Simulation summary

According to DFT-PBE, Mo2SeTe3 in P3m1 (+1.5% biaxial strain in the (0001) plane) has a hole conductivity effective mass (directional harmonic mean) of 1.089 m_0.
According to DFT-PBEsol, Al7 Ga1 N8 in Pmm2 (ε_[001] = +1.5%, uniaxial) (remark: doubtful) has a hole conductivity effective mass (directional harmonic mean) of 1.075 m_0.